At the r²SCAN level, Rb2PtC6N6 (space group P-31m, trigonal) shows a C13 of 13.69 GPa, a C33 of 15.69 GPa, a C44 of 8.75 GPa, a ν_VRH of 0.379, a longitudinal sound speed in the polycrystalline material of 2.867 km s⁻¹ and a polycrystalline transverse sound velocity of 1.268 km s⁻¹.
According to r²SCAN, ordered In0.25Al0.75P0.25Sb0.75 (space group R3m, rhombohedral) has an electron band mass of 0.11 m_e.
According to rSCAN, bcc silver (at 10 GPa) has a mean density of states in a window of roughly ±0.2 eV centred on E_F of 0.260 states/eV per atom and an average electron speed at the Fermi level of 14.61 10⁵ m/s.
According to LAK, carbon disulfide (space group P42/mnm, tetragonal) has a calculated E_g^dir of 3.211 eV.
At the PBEsol level, BeHgZn3Te5 (space group Imm2, orthorhombic) (remark: without LO-TO splitting) shows a highest phonon wavenumber at q = 0 (without LO–TO splitting) of 447 cm^-1.
According to r²SCAN, Hg3Sn2S2Te3 (space group R3m, rhombohedral) has a mean atomic volume of 26.5 Å3/atom.
At the HSE06 level, α-manganese(II) sulfate shows a net spin moment of 0.83 μB/atom.
According to evGW0@r2SCAN, SrGe2I6 (space group C2/m, monoclinic) (-2% (001) biaxial strain) has a calculated band gap of 3.46 eV.
According to SCAN, ordered Sn0.5Ge0.5S0.25Se0.75 (space group I4/mmm, tetragonal) (at 4 GPa) has a mean atomic volume of 22.7 Å3/atom.
At the r2SCAN+D3(BJ) level, TaPtS2Te2 (space group P2/m, monoclinic) shows a heat of formation of -0.53 eV per atom.
According to LDA, RbScTe2 (space group R-3m) has a mean atomic volume of 31.8 Å3/atom.
According to r²SCAN, PdNi3 (space group I4/mmm) has a B_0 of 205 GPa.
At the PBEsol level, Ir2In5 (space group C2/c, monoclinic) (remark: without LO-TO splitting) shows a highest phonon wavenumber at q = 0 (without LO–TO splitting) of 225 cm^-1.
According to MACE-MPA-0 (machine-learned potential), FeNi8Ag2 (space group C2/m) has a minimum optical phonon frequency ω_min at the Γ point (imaginary modes negative) of 101.8 cm^-1.
According to LDA, Np3Se4 (space group I-43d) has a net spin moment of 1.85 μB/atom.
At the HSE06 level, Li2AlGaTe4 (space group Pc) shows a ⟨d_NN⟩ (Li site, 4-fold coordination) of 2.760 Å.